DFT results

Calculations on Ta2CS [#166] (under biaxial strain of -1.2% in the (10-10) plane) with PET-OMAD-S (machine-learned potential) yield a V/N of 13.3 A^3/atom.
With MACE-MPA-0 (machine-learned potential), we obtain for ScCu3In2O6 [#12] (under uniaxial strain of -2.25% in the [100] direction) a total energy per atom referenced to zero strain of 3.648 meV per atom and a uniaxial normal stress (compression negative) of -3.582 GPa.